{"compound": "(100)-oriented YAl₃O₆ surface", "space_group": "C2/c", "system": "9.6 Å thick film", "method": "DFT (r2SCAN)", "E_vac − E_CBM [eV]": 2.00}
{"compound": "BiSF", "system": "O-for-S substitution (OS) in a sheet, x_O = 8.33%", "method": "HSEsol", "remark": "doubtful", "E_vac − E_CBM [eV]": 4.96}
{"compound": "UPO4Cl", "space_group": "Cmcm", "system": "(001) surface, 7.0 Å film", "method": "PBEsol+SOC", "E_vac − E_CBM [eV]": 4.53}
{"compound": "RbKS", "space_group": "Pnma", "system": "(100) surface, 12.2 Å film", "method": "hybrid DFT (HSE06)", "E_vac − E_CBM [eV]": 0.73}
{"compound": "tungsten telluride", "space_group": "P6̄m2", "system": "sheet, 1-layer-thick film", "method": "TASK", "E_vac − E_CBM [eV]": 3.32}
{"compound": "(100)-oriented Ra₂TeF₂ surface", "space_group": "I4/mmm", "system": "8.9 Å thick film", "method": "r2SCAN+D3(BJ)-ATM", "E_vac − E_CBM [eV]": 1.56}
{"compound": "Fr2HgF2Cl2", "space_group": "I4/mmm", "system": "(100) surface, 9.9 Å film", "method": "HISS", "E_vac − E_CBM [eV]": 2.32}
{"compound": "(110)-oriented Ba₂FeBiO₆ surface", "space_group": "Fm3̄m", "system": "5.8 Å thick film", "method": "hybrid DFT (HSE06)", "remark": "not the ground state", "E_vac − E_CBM [eV]": 4.13}
{"compound": "(100)-oriented AlBN₂ surface", "space_group": "P4̄m2", "system": "12.6 Å thick film", "method": "DFT (PBEsol)", "E_vac − E_CBM [eV]": 3.46}
{"compound": "scandium triiodide", "space_group": "R3̄", "system": "sheet, thickness of 4 layers", "method": "vdW-DF2", "E_vac − E_CBM [eV]": 4.44}
{"compound": "YAgOSe", "space_group": "R-3m", "system": "(11-20) surface, 5.9 Å film", "method": "DFT (PBEsol)", "remark": "doubtful: the cells may differ in a second way, such as a distortion that only some of them made, so their differences needn't come from the stated change", "E_vac − E_CBM [eV]": 3.35}
{"compound": "Sn₂ZrF₈", "space_group": "C2/m", "system": "sheet, 1-layer-thick film", "method": "DFT (LDA)", "E_vac − E_CBM [eV]": 2.45}